Computed values

1. a-In–Ga–Zn–O with cation ratio In:Ga:Zn = 1:2:1, O atom (neighbours Ga at 1.81 Å (which has 4 O), Ga at 1.92 Å (5 O), In at 2.19 Å (6 O); 1.67 Å from the defect) at an O vacancy (charge +2; the missing O was bonded to 3 Ga; nearest metals Ga at 2.0 Å, Ga at 2.1 Å, Ga at 2.2 Å, Zn at 2.7 Å and Zn at 3.1 Å), broadening width 1 eV, energies corrected to reproduce the experimental peak in ZnO: r2SCAN with half a core hole (remark: not checked against measurements; a learned potential made the glass) O K-edge XAS peak cross-section (1st of 4 peaks) 1.27 Mb, σ_peak (O K-edge, 2nd of 4 peaks) 0.77 Mb, maximum cross-section of the 3rd of 4 peaks in the O K-edge absorption spectrum 0.68 Mb, O K-edge XAS peak cross-section (peak 4 of 4) 0.45 Mb
2. amorphous In-Ga-Zn oxide (In:Ga:Zn = 2:1:2), O atom (neighbours Zn at 1.98 Å (which has 4 O), In at 2.04 Å (4 O), In at 2.16 Å (5 O), Zn at 2.17 Å (5 O)), defect-free, quenched sample 1, rearranged to a lower form, 1 eV broadening, energy scale calibrated to ZnO's measured peak: LAK with a full core hole on r2SCAN geometries (remark: not checked against measurements; a learned potential made the glass) O K-edge XAS peak cross-section (1st of 3 peaks) 0.80 Mb, σ_peak (O K-edge, 2nd of 3 peaks) 1.03 Mb, maximum cross-section of the 3rd of 3 peaks in the O K-edge absorption spectrum 0.51 Mb
3. InGaZnO4 (amorphous, low density, 4.75 g/cm³), O atom (neighbours Ga at 1.84 Å (which has 3 O), In at 2.12 Å (5 O), In at 2.13 Å (6 O); 2.94 Å from the defect) at an O vacancy (charge 0; the missing O was bonded to 2 Ga and 1 Zn; nearest metals Zn at 1.3 Å, Ga at 1.6 Å, Ga at 1.7 Å, Ga at 3.5 Å and In at 3.8 Å), broadening width 1 eV, energies corrected to reproduce the experimental peak in ZnO: r2SCAN with a full core hole (remark: not checked against measurements; a learned potential made the glass) O K-edge XAS peak cross-section (1st of 3 peaks) 0.90 Mb, σ_peak (O K-edge, 2nd of 3 peaks) 0.92 Mb, maximum cross-section of the 3rd of 3 peaks in the O K-edge absorption spectrum 0.73 Mb
4. a-In–Ga–Zn–O with cation ratio In:Ga:Zn = 1:1:2, O atom (of a hydroxyl; neighbours Zn at 1.98 Å (which has 4 O), In at 2.19 Å (5 O), In at 2.53 Å (6 O); H at 0.970 Å; 0.97 Å from the defect) at interstitial H (charge +1; as a hydroxyl; nearest metals Zn at 2.3 Å, In at 2.6 Å, In at 2.8 Å, Ga at 2.8 Å and Zn at 3.3 Å), broadening width 1 eV, energies corrected to reproduce the experimental peak in ZnO: r2SCAN with half a core hole (remark: not checked against measurements; a learned potential made the glass) O K-edge XAS peak cross-section (1st of 3 peaks) 1.29 Mb, σ_peak (O K-edge, 2nd of 3 peaks) 1.07 Mb, maximum cross-section of the 3rd of 3 peaks in the O K-edge absorption spectrum 0.62 Mb
5. a-In–Ga–Zn–O with cation ratio In:Ga:Zn = 1:3:2, O atom (neighbours Zn at 1.97 Å (which has 4 O), Zn at 2.00 Å (4 O), Zn at 2.07 Å (4 O), In at 2.09 Å (5 O)), defect-free quenched configuration #4, spectral broadening 1 eV, measured ZnO peak used as the energy calibration standard: r2SCAN with a full core hole (remark: not checked against measurements; a learned potential made the glass) O K-edge XAS peak cross-section (1st of 3 peaks) 0.97 Mb, σ_peak (O K-edge, 2nd of 3 peaks) 0.99 Mb, maximum cross-section of the 3rd of 3 peaks in the O K-edge absorption spectrum 0.41 Mb
6. amorphous In-Ga oxide (In:Ga = 1:1), O atom (neighbours Ga at 1.86 Å (which has 4 O), Ga at 1.90 Å (4 O), Ga at 1.92 Å (4 O); 2.61 Å from the defect) at an O vacancy (charge 0; the missing O was bonded to 2 In and 1 Ga; nearest metals In at 1.6 Å, In at 1.8 Å, Ga at 2.2 Å, Ga at 3.6 Å and Ga at 3.7 Å), 1 eV broadening, energy scale calibrated to ZnO's measured peak: r2SCAN with half a core hole (remark: not checked against measurements; a learned potential made the glass) O K-edge XAS peak cross-section (1st of 2 peaks) 1.44 Mb, σ_peak (O K-edge, 2nd of 2 peaks) 0.52 Mb
7. In2O3 (amorphous), O atom (neighbours In at 2.06 Å (which has 6 O), In at 2.06 Å (6 O), In at 2.10 Å (6 O)), defect-free quenched configuration #3, spectral broadening 1 eV, measured ZnO peak used as the energy calibration standard: r2SCAN with half a core hole (remark: not checked against measurements; a learned potential made the glass) O K-edge XAS peak cross-section (1st of 2 peaks) 0.88 Mb, σ_peak (O K-edge, 2nd of 2 peaks) 0.95 Mb
8. a-In–Ga–Zn–O with cation ratio In:Ga:Zn = 5:1:6, O atom (neighbours Ga at 1.87 Å (which has 4 O), Zn at 2.06 Å (4 O), In at 2.16 Å (6 O), In at 2.26 Å (5 O)), defect-free quenched configuration #2, spectral broadening 1 eV, measured ZnO peak used as the energy calibration standard: LAK with a full core hole on r2SCAN geometries (remark: not checked against measurements; a learned potential made the glass) O K-edge XAS peak cross-section (1st of 2 peaks) 0.85 Mb, σ_peak (O K-edge, 2nd of 2 peaks) 0.88 Mb
9. amorphous indium gallium oxide with an atomic In:Ga ratio of 3:1, O atom (neighbours In at 2.18 Å (which has 5 O), In at 2.26 Å (6 O), In at 2.27 Å (5 O), In at 2.31 Å (6 O)), defect-free quenched configuration #2, spectral broadening 1 eV, measured ZnO peak used as the energy calibration standard: r2SCAN with a full core hole (remark: not checked against measurements; a learned potential made the glass) O K-edge XAS peak cross-section (1st of 4 peaks) 1.02 Mb, σ_peak (O K-edge, 2nd of 4 peaks) 0.93 Mb, maximum cross-section of the 3rd of 4 peaks in the O K-edge absorption spectrum 0.37 Mb, O K-edge XAS peak cross-section (peak 4 of 4) 0.39 Mb
10. a-In–Ga–Zn–O with cation ratio In:Ga:Zn = 4:1:1, O atom (neighbours Zn at 2.02 Å (which has 5 O), In at 2.15 Å (6 O), In at 2.17 Å (6 O), In at 2.20 Å (5 O)), quench 4, defect-free, rearranged to lower energy, 1 eV broadening, energies calibrated to expt. ZnO peak: r2SCAN with a full core hole (remark: not checked against measurements; a learned potential made the glass) O K-edge XAS peak cross-section (1st of 2 peaks) 1.01 Mb, σ_peak (O K-edge, 2nd of 2 peaks) 0.90 Mb
11. amorphous indium zinc oxide with an atomic In:Zn ratio of 1:3, O atom (neighbours Zn at 1.91 Å (which has 3 O), Zn at 2.01 Å (4 O), Zn at 2.08 Å (4 O), Zn at 2.11 Å (4 O), Zn at 2.47 Å (5 O)), defect-free quenched configuration #3, spectral broadening 1 eV, measured ZnO peak used as the energy calibration standard: LAK with a full core hole on r2SCAN geometries (remark: not checked against measurements; a learned potential made the glass) O K-edge XAS peak cross-section (1st of 3 peaks) 1.11 Mb, σ_peak (O K-edge, 2nd of 3 peaks) 0.48 Mb, maximum cross-section of the 3rd of 3 peaks in the O K-edge absorption spectrum 0.40 Mb
12. a-In–Ga–Zn–O with cation ratio In:Ga:Zn = 3:1:2, O atom (of a hydroxyl; neighbours Zn at 2.01 Å (which has 6 O), In at 2.18 Å (5 O), In at 2.36 Å (6 O); H at 0.967 Å; 0.97 Å from the defect) at interstitial H (charge +1; as a hydroxyl; nearest metals Zn at 2.4 Å, In at 2.5 Å, Ga at 2.6 Å, Ga at 2.9 Å and In at 2.9 Å), broadening width 1 eV, energies corrected to reproduce the experimental peak in ZnO: LAK with a full core hole on r2SCAN geometries (remark: not checked against measurements; a learned potential made the glass; includes a lasting rearrangement of the glass) O K-edge XAS peak cross-section (1st of 2 peaks) 1.11 Mb, σ_peak (O K-edge, 2nd of 2 peaks) 0.91 Mb
13. a-In–Ga–Zn–O with cation ratio In:Ga:Zn = 2:2:1, O atom (of a hydroxyl; neighbours In at 2.22 Å (which has 5 O), In at 2.28 Å (6 O), In at 2.42 Å (5 O); H at 0.973 Å; 0.97 Å from the defect) at interstitial H (charge +1; as a hydroxyl; nearest metals In at 2.6 Å, In at 2.8 Å, In at 2.9 Å, In at 3.0 Å and Ga at 3.1 Å), broadening width 1 eV, energies corrected to reproduce the experimental peak in ZnO: r2SCAN with a full core hole (remark: not checked against measurements; a learned potential made the glass) O K-edge XAS peak cross-section (1st of 3 peaks) 1.35 Mb, σ_peak (O K-edge, 2nd of 3 peaks) 0.81 Mb, maximum cross-section of the 3rd of 3 peaks in the O K-edge absorption spectrum 0.43 Mb
14. amorphous In-Ga-Zn oxide (In:Ga:Zn = 10:1:1), O atom (neighbours In at 2.06 Å (which has 5 O), In at 2.09 Å (6 O), In at 2.10 Å (5 O)), defect-free, quenched sample 1, 1 eV broadening, energy scale calibrated to ZnO's measured peak: r2SCAN with a full core hole (remark: not checked against measurements; a learned potential made the glass) O K-edge XAS peak cross-section (1st of 4 peaks) 0.98 Mb, σ_peak (O K-edge, 2nd of 4 peaks) 0.68 Mb, maximum cross-section of the 3rd of 4 peaks in the O K-edge absorption spectrum 0.66 Mb, O K-edge XAS peak cross-section (peak 4 of 4) 0.40 Mb
15. amorphous In-Ga-Zn oxide (In:Ga:Zn = 1:1:4), O atom (neighbours Zn at 1.92 Å (which has 4 O), Zn at 1.97 Å (4 O), Zn at 1.98 Å (4 O), Zn at 1.99 Å (4 O)), defect-free, quenched sample 2, 1 eV broadening, energy scale calibrated to ZnO's measured peak: r2SCAN with a full core hole (remark: not checked against measurements; a learned potential made the glass) O K-edge XAS peak cross-section (1st of 3 peaks) 1.19 Mb, σ_peak (O K-edge, 2nd of 3 peaks) 0.73 Mb, maximum cross-section of the 3rd of 3 peaks in the O K-edge absorption spectrum 0.49 Mb
16. a-In–Ga–Zn–O with cation ratio In:Ga:Zn = 2:1:1, O atom (of a hydroxyl; neighbours Zn at 2.04 Å (which has 4 O), In at 2.14 Å (6 O), Ga at 2.18 Å (5 O); H at 1.022 Å; 1.02 Å from the defect) at interstitial H (charge +1; as a hydroxyl; nearest metals Zn at 2.4 Å, Ga at 2.5 Å, In at 2.6 Å, In at 2.7 Å and In at 2.7 Å), broadening width 1 eV, energies corrected to reproduce the experimental peak in ZnO: r2SCAN with a full core hole (remark: not checked against measurements; a learned potential made the glass) O K-edge XAS peak cross-section (1st of 2 peaks) 0.83 Mb, σ_peak (O K-edge, 2nd of 2 peaks) 1.51 Mb
17. amorphous indium zinc oxide with an atomic In:Zn ratio of 1:1, O atom (neighbours Zn at 1.90 Å (which has 4 O), In at 2.23 Å (6 O), In at 2.31 Å (5 O), In at 2.32 Å (6 O)), defect-free quenched configuration #4, spectral broadening 1 eV, measured ZnO peak used as the energy calibration standard: LAK with a full core hole on r2SCAN geometries (remark: not checked against measurements; a learned potential made the glass) O K-edge XAS peak cross-section (1st of 3 peaks) 0.94 Mb, σ_peak (O K-edge, 2nd of 3 peaks) 0.62 Mb, maximum cross-section of the 3rd of 3 peaks in the O K-edge absorption spectrum 0.60 Mb
18. amorphous Ga2O3, O atom (neighbours Ga at 1.88 Å (which has 4 O), Ga at 1.89 Å (4 O), Ga at 1.95 Å (5 O); 1.97 Å from the defect) at an O vacancy (charge +2; the missing O was bonded to 2 Ga; nearest metals Ga at 2.4 Å, Ga at 2.7 Å, Ga at 3.0 Å, Ga at 3.3 Å and Ga at 3.5 Å), 1 eV broadening, energy scale calibrated to ZnO's measured peak: r2SCAN with a full core hole (remark: not checked against measurements; a learned potential made the glass) O K-edge XAS peak cross-section (1st of 4 peaks) 1.67 Mb, σ_peak (O K-edge, 2nd of 4 peaks) 0.63 Mb, maximum cross-section of the 3rd of 4 peaks in the O K-edge absorption spectrum 0.69 Mb, O K-edge XAS peak cross-section (peak 4 of 4) 0.67 Mb
19. amorphous In-Ga-Zn oxide (In:Ga:Zn = 1:3:6), O atom (neighbours Zn at 1.97 Å (which has 4 O), Zn at 2.00 Å (4 O), In at 2.03 Å (5 O); 2.81 Å from the defect) at an O vacancy (charge 0; the missing O was bonded to 1 In, 2 Ga and 1 Zn; nearest metals Ga at 1.6 Å, Ga at 1.7 Å, Zn at 1.8 Å, In at 2.8 Å and Ga at 3.2 Å), 1 eV broadening, energy scale calibrated to ZnO's measured peak: LAK with a full core hole on r2SCAN geometries (remark: not checked against measurements; a learned potential made the glass) O K-edge XAS peak cross-section (1st of 3 peaks) 0.97 Mb, σ_peak (O K-edge, 2nd of 3 peaks) 0.63 Mb, maximum cross-section of the 3rd of 3 peaks in the O K-edge absorption spectrum 0.70 Mb